Computed values

crystal; symmetry; system; method; remark; result
Sr₂OTe; P4/nmm, tetragonal; neutral O self-interstitial, 32-atom supercell, referenced to the pure elements; r²SCAN+rVV10; -; defect formation energy -1.11 eV
Ti₅In₃; P6₃/mcm, hexagonal; Al substitutional on In, substituted fraction x = 1/12; r2SCAN; -; density of states within about 0.4 eV of the Fermi level 1.084 states/eV per atom
CdZn3S4; Cm; (010) surface, 5.8 Å film; PBEsol; -; surface energy 0.46 J/m²
Heusler TiPd2Al; Fm-3m; (110) surface, 15.3 Å film; HISS; -; theoretical band gap 0.00 eV
Zr₃TaNb₂N₆; P3m1, trigonal; -; r2SCAN; -; density of states within about 0.4 eV of the Fermi level 0.315 states/eV per atom
In5Bi; R32; (10-10) surface, 6.6 Å film; r²SCAN+SOC; doubtful: the cells may differ in a second way, such as a distortion that only some of them made, so their differences needn't come from the stated change; density of states within about 0.2 eV of the Fermi level 0.415 states/eV per atom
MgNb₂Ir₂; P4/mbm, tetragonal; -; HSE06; doubtful: it includes the strain energy of another functional's geometry; energy of formation -0.52 eV per atom
Ca₅PdAg₄; P4/mmm, tetragonal; (110) surface plane, 7.6 Å thick layer; HSE06; -; theoretical band gap 0.00 eV
WSi₃O₈; Immm, orthorhombic; -; PET-OMAD-S (machine-learned potential); -; "shear modulus (Hill average) 160.5 GPa; Young's modulus (Hill average) 403.3 GPa; highest zone-centre vibration of the computed cell 909.1 cm⁻¹; Poisson's ratio (Hill average) 0.256; longitudinal speed of sound in a polycrystal 8.859 km/s; transverse speed of sound in a polycrystal 5.071 km/s"
TaIrCu₃Ni; R3m, rhombohedral; -; r2SCAN; -; "density 13.91 g/cm³; mean distance to the nearest neighbour 2.487 Å; lattice constant a 4.724 Å; lattice constant c 11.54 Å; mean distance from Cu to its 6 nearest neighbours 2.361 Å; mean distance from Ni to its 6 nearest neighbours 2.357 Å"
Ba₂Ni₂As₂N; P1̄, triclinic; -; HSE06; -; density of states within about 0.4 eV of the Fermi level 0.440 states/eV per atom
Pb3Sn2SeTe4; I4/mmm; (100) surface, 8.9 Å film; BEEF-vdW; -; ionization potential 4.70 eV